First-principles data

EAM (force field) run on CoPt2Cu2 (space group P-3m1, No. 164), -2.4% uniaxial strain along [0001] finished: strain energy = 4.410 meV/atom, uniaxial stress (+ tensile, − compressive) = -4.749 GPa
PBEsol+DMFT run on MgTi2O4 (space group Fd-3m), -2.4% uniaxial strain along [111] finished: maximum dynamically screened moment of a d shell in the paramagnetic state = 0.463 μB, largest instantaneous d-shell moment m_inst = 1.367 μB, quasiparticle mass enhancement 1/Z = 1.762